DFT results

| crystal | space group | case | functional | remark | result |
|---|---|---|---|---|---|
| ordered Ta$_{0.5}$Nb$_{0.5}$Bi | Imm2 | - | DFT-PBE | - | crystal density 12.35 g/cm^3; average distance from each atom to its closest neighbor 2.885 Å; a-axis length 3.808 Å; length of lattice vector b 3.881 Å; c-axis lattice parameter 12.58 Å; mean distance between the bismuth site and the 6 closest atoms 2.892 Å |
| ordered HfS$_{0.5}$Se$_{1.5}$ | P3m1 | - | PBE+D3(BJ) | - | a-axis length 3.689 Å; c-axis lattice parameter 11.98 Å; crystal density 7.364 g/cm^3; average distance from each atom to its closest neighbor 2.626 Å |
| CoNiSi$_4$ | R$\bar{3}$m | - | PET-OMat-S (machine-learned potential) | - | cell volume per atom 13.0 Å3/atom |
| ordered Na$_{0.5}$Li$_{0.5}$Se | P$\bar{3}$m1 | - | LAK | - | CBM effective mass 0.37 m_0 |
| GaIn$_3$SbAs$_3$ | Pm | - | PET-OMAD-S (machine-learned potential) | without LO-TO splitting | maximum zone-center phonon frequency (no LO-TO splitting) 230 cm-1 |
| SnGeSiN$_4$ | Pm | - | DFT-PBEsol | - | cell volume per atom 12.6 Å3/atom |
| SbTaCl$_8$ | Cmmm | at a pressure of 2 GPa | optB88-vdW | - | cell volume per atom 25.1 Å3/atom |
| Al$_6$Sb$_5$As | Pm | -1.5% axial strain in the [100] direction | HSE06@PBE | - | computed bandgap 1.25 eV |